{"compound": "Ti3Sr2BaO9", "space_group": "P-3m1", "method": "MACE-MPA-0+D3(BJ) (machine-learned potential)", "elastic constant C44 [GPa]": 108.6, "Poisson's ratio (Hill average)": 0.242, "longitudinal speed of sound in a polycrystal [km/s]": 7.825, "transverse speed of sound in a polycrystal [km/s]": 4.567, "elastic Debye temperature [K]": 653.1}